Simulation summary

## Sr<sub>7</sub>LaTi<sub>8</sub>O<sub>24</sub> [#221], without spin polarization
r2SCAN results
crystal density: 5.27 g/cc
cohesive energy: 6.52 eV per atom
total DOS at the Fermi energy: 0.182 per eV per atom

## NeV<sub>54</sub> [#123], without spin polarization
r2SCAN results
formation enthalpy: 0.11 eV per atom